DFT results

crystal; space group; system; method; remark; result
the reaction TiF4* + SiH3* → TiF3* + SiH3F* on Si-terminated C54-TiSi2(111); -; -; optB88-vdW//rev-vdW-DF2; this method puts whole depositions too far uphill; ΔE of reaction with adsorbates at infinite separation -0.17 eV
CH2CH(CH)O on Ir(111); -; -; RPBE//rev-vdW-DF2; the same calculation in rev-vdW-DF2 missed its lab check; formation energy taking CH4(g), H2O(g) and H2(g) as reference states 4.94 eV
adsorbate-free Si(001)-(2x1); -; "band of the bend of SiH bonded to two Cl and Ge (the higher in wavenumber of 2 such; one mode per cell) at the reacting site after the step SiH2Cl2(g) → SiHCl2* + H* (at neighbouring atoms of two dimers in one row (bare Ge and bare Ge)), 2.4 nm² cell"; rev-vdW-DF2; "not checked against measurements; the product may have lower forms"; infrared band strength per cell for out-of-plane polarisation 9.8 km/mol
gaseous NbOCl3 in the saturated vapor over solid NbOCl3; -; chain structure, space group P-421m, 4 formula units per primitive cell; rev-vdW-DF2; "this method missed its lab check on differences between like compounds; melting and decomposition are ignored; the crystal's vibrations may need more k-points; this functional's sublimation energies depend on the pseudopotentials"; gas-phase mole fraction at the 1 Torr saturation temperature 1
free pair of neutral fluorine and osmium atoms; -; lowest electronic state found, head-on collision, by centre-of-mass energy; scalar-relativistic PBE0; "not checked against measurements; lacks spin-orbit coupling, which matters here"; "distance of closest approach at 1 eV 1.429 Å; distance of closest approach at 3 eV 1.383 Å; distance of closest approach at 10 eV 1.274 Å; distance of closest approach at 30 eV 1.114 Å; distance of closest approach at 100 eV 0.897 Å"
germanium; Fd-3m, #227; Cu on Ge's site at the 90° Shockley partial, Burgers vector 1/6⟨112⟩, line along ⟨110⟩, glide plane (111), core structure: glide set, with the double-period reconstruction, one defect per 16.1 Å of line; r²SCAN; not checked against measurements; "ε(0/-1) − E_VBM in the bulk 0.06 eV; ε(-1/-2) − E_VBM in the bulk 0.25 eV"
amorphous mixed oxide of indium, gallium and zinc in the atomic proportions 1:1:4; -; "In atom (bonded to 5 O; 3.79 Å from the defect) at an O vacancy holding one H (charge -1; as H on metal; the missing O was bonded to 2 Ga and 1 Zn; nearest metals Ga at 1.8 Å, Zn at 1.9 Å, Ga at 2.7 Å, Ga at 3.1 Å and Ga at 3.4 Å)"; r²SCAN; "not checked against measurements; a learned potential made the glass; it may ionize in a larger cell; metals trap two of the electrons, and in HSE06 such forms are almost never as stable as charge +1; without the cell's charged background, about 0.2 eV higher per unit of positive charge; with the core hole its sign may differ"; "initial-state In 1s core-level binding energy shift relative to the In average in the defect-free film -0.61 eV; initial-state indium 1s core-electron binding energy minus that of the same atom without the defect -0.03 eV"
molybdenum disilicide; I4/mmm, #139; free-standing 1.81 nm thick (110) film, 8 atomic layers, 300 K, current along [1-1-1], by projection on atomic spheres; r²SCAN; -; "ballistic conductance projected onto layer 7 from the top (Mo + Si), normalized to the total 6.4 %; ballistic conductance projected onto layer 8 from the top (Mo + Si), normalized to the total 33.0 %"
gaseous PdCl2(PMe3); -; name: dichloro(trimethylphosphine)palladium; ωB97M-V without VV10//ωB97X-D3(BJ); not checked against measurements; mean static electronic polarizability ⟨α⟩ 18.8 Å³
amorphous InGaZnO4 quenched at 270 K/ps; -; "In atom (neighbours O at 2.10, 2.12, 2.14 and 2.14 Å; nearest metal In at 3.13 Å; 2.18 Å from the defect) with the most spin in its sphere at an O vacancy (charge +1; the missing O was bonded to 2 In, 1 Ga and 1 Zn; nearest metals Ga at 1.9 Å, Zn at 2.0 Å, In at 2.2 Å, In at 2.3 Å and Ga at 3.7 Å)"; HSE06 on r2SCAN geometries; "not checked against measurements; a learned potential made the glass; it may ionize in a larger cell; this method's Ga and In couplings were 30 to 70% too small in two measured radicals; the isotropic part lacks core polarization; this form is never the stable one in HSE06"; "isotropic hyperfine constant A_iso of ¹¹⁵In 1659 MHz; principal hyperfine parameter A_ii of ¹¹⁵In (smallest in magnitude) 1631 MHz; principal value of A(¹¹⁵In) with the second-largest magnitude 1634 MHz; strongest principal hyperfine coupling to the indium-115 nucleus 1713 MHz"
clean Ru(0001); -; "reaction Ru(tmm)(CO)3 → Ru(tmm)(CO)2* + CO* (Ru(tmm)(CO)3 = tricarbonyl(trimethylenemethane)ruthenium) at a full inhibitor layer of butylamine (bound by BuNH2 → C4H10N* + ½ H2; 2.5 per nm²), less one molecule per cell,, 1.57 nm² cell"; r2SCAN+rVV10; not checked against measurements; "TS energy relative to separated reactants -3.88 eV; E_TS − E_IS, with the adsorbed state as initial state (IS) 0.11 eV; shift of the transition-state energy by the inhibitor, inhibited less uninhibited surface, each at its best site 0.06 eV; ΔE, separated reactants → adsorbed products -4.12 eV"
bare anatase TiO2(101); -; reaction HfCl4 → HfCl3* + Cl* (dissociative adsorption), 1.16 nm² cell; ωB97M-V//r2SCAN+rVV10; not checked against measurements; "adsorption energy before reaction (negative if bound) -2.72 eV; product energy referenced to the separated reactants -1.93 eV; energy change from the separated reactants to the product, at the best site located -2.22 eV"
CH3C(CH2)OH adsorbed on CoSi2(110) exposing both Co and Si atoms; -; -; detailed balance with unit sticking on r2SCAN+rVV10//rev-vdW-DF2; the same calculation in rev-vdW-DF2 missed its lab check on binding energies; "lg(k_des/s⁻¹) at T = 200 °C 2.9; lg(k_des/s⁻¹) at T = 300 °C 5.6; lg(k_des/s⁻¹) at T = 400 °C 7.4"
reaction MoCp(CO)2(NO)(g) + 1/4 CH3CH(CH3)OH(g) → Mo(s) + 1/4 CH3C(CH3)O(g) + 11/8 CH2CHCCH(g) + 3/2 CO2(g) + 1/2 N2(g); -; -; ωB97M(2) with measured sublimation enthalpies; the same calculation in ωB97M-V missed its lab check; ΔH(298 K) of reaction 0.87 eV
amorphous mixed oxide of indium, gallium and zinc in the atomic proportions 1:1:2; -; "Zn atom (bonded to 4 O; 3.30 Å from the defect) at an O vacancy holding one H (charge -1; as H on metal; the missing O was bonded to 2 In and 2 Zn; nearest metals In at 1.7 Å, Zn at 1.9 Å, Zn at 2.0 Å, Zn at 2.6 Å and Zn at 3.3 Å)"; LAK on r2SCAN geometries; "such values missed their lab check; a learned potential made the glass; it may ionize in a larger cell; metals trap two of the electrons, and in HSE06 such forms are almost never as stable as charge +1; includes a lasting rearrangement of the glass"; zinc-67 quadrupolar coupling C_Q -9.2 MHz
Si3H8/hydroxylated α-Al2O3(0001), bridging OH density 15.3 nm⁻²; -; coverage 0.73 per nm², intact; r2SCAN+rVV10; some Bader basins are ill defined; q_ads (Bader, net) 0.02 e